Q: What does r²SCAN shifted to the HSE06 gap give for orthorhombic NbO(PO4) in Pnma?
A: The refractive index n along [100] at λ = 589 nm is 1.92, the nb(589 nm) is 1.99 and the refractive index along the c axis at 589 nm is 1.94.

Task: estimate the r²SCAN shifted to the HSE06 gap result for AgZn2F6 in C2/m.
Answer: nb(589 nm) 1.86, refractive index at 589 nm at 36° to the c axis 1.96 and n (λ = 589 nm, E at 40° to a) 2.02

Q: What does r²SCAN+rVV10 shifted to the HSE06 gap give for C9H13N3OSSn in P21?
A: The nb(589 nm) is 1.59, the refractive index at 589 nm at 32° to the c axis is 1.87 and the n (λ = 589 nm, E at 41° to a) is 2.08.

Task: estimate the r²SCAN+U+rVV10 shifted to the HSE06 gap result for Ni(NO3)2·6H2O in P-1.
Answer: refractive index approximately perpendicular to (001) at a wavelength of 589 nm 1.46, n (λ = 589 nm, E at 7° to a) 1.64 and refractive index for 589 nm light polarised at an angle of 6° to the b-axis 1.67